Simulation summary

Formula	Case	Method	Remark	Franck–Condon level for +2 → +1 above the valence band top of 4H-SiC [eV]	Structural relaxation energy after vertical charging, q = +2 to q = +1 [eV]	Mass-weighted distortion ΔQ (+2/+1) [amu^½ Å]
C on Si's site near the interface of nitrided SiO2 on the polar faces of 4H-SiC	5.8 Å into the 4H-SiC from interface 1, the Si face, (0001), of 4H-SiC against nitrided SiO2, at a site bonded to 4 C	HSE	one site in one model; one charge is only metastable; this method missed its lab check	-0.05	0.32	0.9